DFT results

With r²SCAN, on the structure from HSE06, we obtain for triclinic GaCuGeSiAs2P2 (P1) a high-frequency dielectric constant calculated with r2SCAN of 13.23.

Calculations on Li2Ti3Pd2AuInAl2 (Imm2) with r²SCAN, on the structure from B3LYP yield a high-frequency dielectric constant calculated with r2SCAN of 24.27.

Calculations on tetragonal ordered Ga0.5Al0.5Sb0.75As0.25 (P-4m2) with r²SCAN, on the structure from r²SCANh yield a high-frequency dielectric constant calculated with r2SCAN of 11.91.

With r²SCAN, on the structure from HSE06, we obtain for orthorhombic BiPbO2I (Cmcm) a high-frequency dielectric constant calculated with r2SCAN of 6.15.

With r²SCAN, on the structure from HSEsol, we obtain for hexagonal potassium copper tin telluride (KCuSn2Te3) (P6_3mc) a high-frequency dielectric constant calculated with r2SCAN of 14.20.

Calculations on orthorhombic bismuth titanium oxide (Bi4Ti3O12) (Aea2) with r²SCAN, on the structure from HSE06 yield a high-frequency dielectric constant calculated with r2SCAN of 6.08.

With r²SCAN, on the structure from r²SCAN, we obtain for brookite (TiO2) a high-frequency dielectric constant calculated with r2SCAN of 6.37. As measured, TiO2 (rutile, P42/mnm) has an electronic permittivity of 7.33 (low temperature).

Calculations on tetragonal Ge2Si (P4_32_12) with r²SCAN, on the structure from r²SCANh yield a high-frequency dielectric constant calculated with r2SCAN of 21.74.